DFT results

formula, case, functional, separation of the zinc and fluorine atoms between which the reaction forms a bond [Å], Mayer bond index of the Zn-F bond that the reaction creates
pre-reaction complex of the gas-phase ligand exchange RhF₆ + Zn(C₂H₅)₂ → Rh(C₂H₅)F₅ + Zn(C₂H₅)F, on the quartet potential energy surface, ωB97X-D3(BJ), 1.93, 0.45